Computed values

An O atom (bonded to 1 In and 2 Ga; 3.69 Å from the defect) at an O vacancy holding one H (charge +1; as H on metal; the missing O was bonded to 2 Ga and 1 Zn; nearest metals Ga at 1.8 Å, Zn at 2.0 Å, Ga at 2.8 Å, Zn at 3.3 Å and Ga at 3.5 Å) in amorphous multicomponent oxide with In, Ga and Zn cations in a mole ratio of 1:3:2 was studied in HSE06 on r2SCAN geometries (remark: such values missed their lab check; a learned potential made the glass; includes a lasting rearrangement of the glass), where its ¹⁷O QCC (C_Q) equals 5.36 MHz. Within ωB97X-D3(BJ), gaseous RhCp(vtms)(CO)⁻ (doublet, anion of: carbonyl(cyclopentadienyl)(vinyltrimethylsilane)rhodium) is found to have a vibrational zero-point energy of 6.678 eV. the reaction of SiF₃(SiH₃) with HOCl in water to give HCl and SiF₃(OSiH₃) (undissociated molecules at 1 mol/L in pure water, no explicit solvent) was studied in ωB97M-V/C-PCM//B3LYP-D4 (remark: checked against only a few measurements), where its Gibbs free energy of reaction at 25 °C equals -454.7 kJ/mol. The Sn–Se complex (Sn_Si–Se_Si) in diamond cubic Si (Fd3̄m) (in its lowest form at each charge) was studied in hybrid DFT (HSE06), where its ΔE_form at ε_vol = -1.5% (hydrostatic), q = +1, EF at VBM equals 150 meV, its ΔE_form at ε_vol = +1.5% (hydrostatic), q = +1, EF at VBM equals -148 meV, its strain-induced change in formation energy of the defect in charge state +1 with the Fermi level at the valence band maximum, most favourable orientation, (001) biaxial strain of -2% equals 313 meV, its strain-induced change in formation energy of the defect in charge state +1 with the Fermi level at the valence band maximum, most favourable orientation, (001) biaxial strain of +2% equals -114 meV, its formation enthalpy change of the defect in charge state +1 with uniaxial loading along [110] to -1% strain, preferred orientation, Fermi energy at the valence-band edge equals 116 meV and its formation enthalpy change of the defect in charge state +1 with uniaxial loading along [110] to +1% strain, preferred orientation, Fermi energy at the valence-band edge equals -40 meV.